{"formula": "alpha-tin(II) oxide", "case": "substitutional N on the O site", "xc": "HSE06", "remark": "shallow levels aren't counted", "only stable charge [e]": -1}
{"formula": "zinc blende Si0.5Ge0.5", "sg": "F-43m, cubic", "case": "P–Sn complex (P_Si–Sn_Ge), ordered alloy phase", "xc": "HSE06", "remark": "P_Si–Sn_Ge(+1) can rearrange into a lower defect; shallow levels aren't counted", "only stable charge [e]": 1}
{"formula": "diamond cubic Si", "sg": "Fd-3m", "case": "C on Si's site next to interstitial Li", "xc": "HSE06", "remark": "shallow levels aren't counted", "only stable charge [e]": 1}
{"formula": "β-gallium sesquioxide", "sg": "C2/m, monoclinic", "case": "Sn–Sn complex (Sn_Ga–Sn_Ga)", "xc": "HSE06", "remark": "shallow levels aren't counted", "only stable charge [e]": 2}